DFT results

MACE-MPA-0 (machine-learned potential) run on SrGeP2O8 (C2/m, monoclinic) finished: formation enthalpy = -2.51 eV/atom
GGA-PBEsol run on CuPdNi2Ge2 (P4mm, tetragonal) finished: formation enthalpy = -0.28 eV/atom
PBEsol+D3(BJ) run on AgIn (Pmma, orthorhombic) (remark: doubtful: it includes the strain energy of another functional's geometry) finished: formation enthalpy = -0.02 eV/atom
r²SCAN+D3(BJ) run on Na3AgCl3Br (Pm-3m, cubic) finished: formation enthalpy = -1.73 eV/atom
r²SCAN+D4 run on Cu8Se3O (F-43m) finished: formation enthalpy = 0.06 eV/atom
PET-OMAD-S (machine-learned potential) run on RhCuAl6 (Fm-3m) finished: formation enthalpy = -0.26 eV/atom
PET-OMat-S (machine-learned potential) run on HfZrMoAu (F-43m, cubic) finished: formation enthalpy = -0.28 eV/atom
SevenNet-0 (machine-learned potential) run on Sr2CaAl3 (P4/mmm, tetragonal) finished: formation enthalpy = -0.06 eV/atom
PBEsol+D3(BJ) run on In2GaAlO6 (P-6m2) (remark: doubtful: it includes the strain energy of another functional's geometry) finished: formation enthalpy = -2.11 eV/atom
PET-OMAD-S (machine-learned potential) run on ReAlSn (P4/nmm, tetragonal) finished: formation enthalpy = 0.01 eV/atom
WC run on CaAu2Ag2 (I4/mmm, tetragonal) (remark: doubtful: it includes the strain energy of another functional's geometry) finished: formation enthalpy = -0.35 eV/atom
GGA-PBEsol run on VMo2S5Se (P3m1, trigonal) (remark: doubtful: it includes the strain energy of another functional's geometry) finished: formation enthalpy = -0.98 eV/atom
PBEsol+D3(BJ) run on Ba3Sr3AsP2Br3 (Cm, monoclinic) finished: formation enthalpy = -1.88 eV/atom
r²SCAN run on Mg2HfZrN4 (P2/m) finished: formation enthalpy = -1.63 eV/atom
MACE-MPA-0 (machine-learned potential) run on Sr3SeTe2 (P-3m1) finished: formation enthalpy = -1.86 eV/atom
vdW-DF2 run on SrPbAlTaO6 (F-43m, cubic) finished: formation enthalpy = -3.01 eV/atom
SCAN run on Rh3CuAl4 (P4/mmm, tetragonal) (remark: doubtful: it includes the strain energy of another functional's geometry) finished: formation enthalpy = -1.07 eV/atom
WC run on In3AlP2Sb2 (P3m1, trigonal) (remark: doubtful: it includes the strain energy of another functional's geometry) finished: formation enthalpy = -0.13 eV/atom
PET-OMat-S (machine-learned potential) run on CsSnTeS2 (P1, triclinic) finished: formation enthalpy = -0.62 eV/atom
r²SCAN run on TiAu3 (I4/mmm, tetragonal) finished: formation enthalpy = -0.31 eV/atom
GGA-PBEsol run on MgZn2S2Te (P3m1, trigonal) finished: formation enthalpy = -0.83 eV/atom
GGA-PBEsol run on NaLi2Bi (R3m, rhombohedral) finished: formation enthalpy = -0.43 eV/atom
r²SCAN+SOC run on MgIrZn (Amm2, orthorhombic) finished: formation enthalpy = -0.33 eV/atom
GGA-PBEsol run on Cu6MgAl (Fm-3m, cubic) finished: formation enthalpy = -0.12 eV/atom
PET-OMat-S (machine-learned potential) run on Ba2Pd2SiGe5 (Amm2) finished: formation enthalpy = -0.54 eV/atom
PET-OMat-S (machine-learned potential) run on Cu3AsTe4 (I-42m) finished: formation enthalpy = -0.05 eV/atom
HSE run on Ga4AlPN3Sb (Cm) finished: formation enthalpy = -0.23 eV/atom
GGA-PBEsol run on Zn3Be3Se5Te (P3m1) finished: formation enthalpy = -0.63 eV/atom
r²SCAN run on MgCd3Pt4In4 (P-43m) finished: formation enthalpy = -0.52 eV/atom
optB88-vdW run on CsNaMg2As2 (P4mm, tetragonal) finished: formation enthalpy = -0.77 eV/atom
r²SCAN run on In2LuAlSe2S4 (P1) finished: formation enthalpy = -1.17 eV/atom
r²SCAN+D3(BJ) run on Cd4Zn2STe5 (P3m1, trigonal) (remark: doubtful: it includes the strain energy of another functional's geometry) finished: formation enthalpy = -0.51 eV/atom